First-principles data

We ran r²SCAN+rVV10 on Tl6SeI4 (thallium selenide iodide) (space group P4/mnc) and found that its nearest neighbours (Tl–Se) is 2.97 Å and its nearest neighbours (Tl–I) is 3.46 Å.
We ran r²SCAN+rVV10 on C13H18BrNO2S (space group P-1) and found that its nearest neighbours (H–N) is 1.02 Å, its nearest neighbours (C–H) is 1.08 Å, its nearest neighbours (C–C) is 1.39 Å, its nearest neighbours (O–S) is 1.44 Å and its nearest neighbours (C–Br) is 1.99 Å.
When Pd4SrTe2 (space group P42/mnm) is calculated with r2SCAN, the nearest neighbours (Pd–Te) is 2.70 Å and the nearest neighbours (Sr–Te) is 3.22 Å.
When Bi2In3Sn (space group C2/c) is calculated with r²SCAN+rVV10, the nearest neighbours (In–In) is 3.04 Å, the nearest neighbours (In–Sn) is 3.08 Å, the nearest neighbours (Bi–Bi) is 3.17 Å and the nearest neighbours (In–Bi) is 3.21 Å.
When CsGd(SO4)2 (caesium gadolinium sulfate) (space group P-3) is calculated with r2SCAN, the nearest neighbours (S–O) is 1.45 Å, the nearest neighbours (Gd–O) is 2.28 Å and the nearest neighbours (Cs–O) is 3.26 Å.
When MoO2(OH)2·H2O (space group Pc) is calculated with r²SCAN+rVV10, the nearest neighbours (O–H) is 0.98 Å and the nearest neighbours (Mo–O) is 1.73 Å.
We ran r2SCAN on La2YGa2 (space group C2/m) and found that its nearest neighbours (Ga–Ga) is 2.62 Å, its nearest neighbours (Y–Ga) is 2.98 Å and its nearest neighbours (La–Ga) is 3.11 Å.
When C13H14N6O2 (space group P-1) is calculated with r²SCAN+rVV10, the nearest neighbours (H–N) is 1.03 Å, the nearest neighbours (C–H) is 1.08 Å, the nearest neighbours (C–O) is 1.22 Å, the nearest neighbours (N–N) is 1.29 Å, the nearest neighbours (C–N) is 1.32 Å and the nearest neighbours (C–C) is 1.37 Å.
When InOScY2 (space group P4/mmm) is calculated with r2SCAN, the nearest neighbours (Sc–O) is 2.21 Å, the nearest neighbours (Y–O) is 2.40 Å and the nearest neighbours (Y–In) is 3.26 Å.
When Ag5AuMg6 (space group Cmmm) is calculated with r2SCAN, the nearest neighbours (Mg–Au) is 2.82 Å and the nearest neighbours (Mg–Ag) is 2.83 Å.
We ran r²SCAN+rVV10 on TlAg2AuBr6 (space group P1) and found that its nearest neighbours (Au–Br) is 2.46 Å, its nearest neighbours (Ag–Br) is 2.62 Å and its nearest neighbours (Tl–Br) is 3.22 Å.
We ran r²SCAN+rVV10 on C32H36N2 (space group P-1) and found that its nearest neighbours (C–H) is 1.08 Å, its nearest neighbours (C–C) is 1.35 Å and its nearest neighbours (C–N) is 1.41 Å.
When Ta3V8Ir (space group R3m) is calculated with r2SCAN, the nearest neighbours (V–V) is 2.44 Å, the nearest neighbours (Ta–V) is 2.88 Å and the nearest neighbours (V–Ir) is 2.89 Å.
When AlF3H2Rb2 (space group Cmmm) is calculated with r2SCAN, the nearest neighbours (Al–H) is 1.70 Å, the nearest neighbours (Al–F) is 1.82 Å and the nearest neighbours (Rb–F) is 2.88 Å.
When Ca3Ni2Sn7 (space group Cmmm) is calculated with r2SCAN, the nearest neighbours (Ni–Sn) is 2.47 Å and the nearest neighbours (Ca–Sn) is 3.24 Å.
We ran r2SCAN on In2IrPt (space group P4/mmm) and found that its nearest neighbours (Ir–In) is 2.80 Å and its nearest neighbours (Pt–In) is 2.88 Å.
We ran r²SCAN+U on Cs2NpBr5Cl (space group I4mm) and found that its nearest neighbours (Np–Cl) is 2.60 Å, its nearest neighbours (Np–Br) is 2.77 Å and its nearest neighbours (Cs–Br) is 3.93 Å.
When Ag3Au4Pd2 (space group C2/m) is calculated with r2SCAN, the nearest neighbours (Ag–Au) is 2.85 Å and the nearest neighbours (Pd–Au) is 2.86 Å.
When galenobismutite (Bi2PbS4) is calculated with r²SCAN+rVV10, the nearest neighbours (Bi–S) is 2.67 Å and the nearest neighbours (Pb–S) is 2.84 Å.
We ran r²SCAN+rVV10 on Cu2Na2PuTe4 (space group C2/m) and found that its nearest neighbours (Cu–Te) is 2.63 Å, its nearest neighbours (Pu–Te) is 3.04 Å and its nearest neighbours (Na–Te) is 3.22 Å.
When As3Mn3NiRh2 (space group Amm2) is calculated with r2SCAN, the nearest neighbours (Ni–As) is 2.37 Å, the nearest neighbours (Rh–As) is 2.46 Å and the nearest neighbours (Mn–As) is 2.60 Å.
We ran r2SCAN on CsSbF6 (caesium hexafluoroantimonate) (space group R-3m) and found that its nearest neighbours (Sb–F) is 1.90 Å and its nearest neighbours (Cs–F) is 3.12 Å.
We ran r²SCAN+rVV10 on Au2PRb (space group Cmcm) and found that its nearest neighbours (Au–P) is 2.34 Å and its nearest neighbours (Rb–P) is 3.46 Å.
When Rb3S4Tl2 (space group C2/c) is calculated with r²SCAN+rVV10, the nearest neighbours (Tl–S) is 2.60 Å and the nearest neighbours (Rb–S) is 3.32 Å.